We ran r2SCAN on Y5FeNi (Cc, monoclinic) and found that its magnetic moment per atom is 0.00 Bohr magnetons per atom.

When NiGaF5 (P2_12_12, orthorhombic) is calculated with r2SCAN+U, the magnetic moment per atom is 0.00 Bohr magnetons per atom.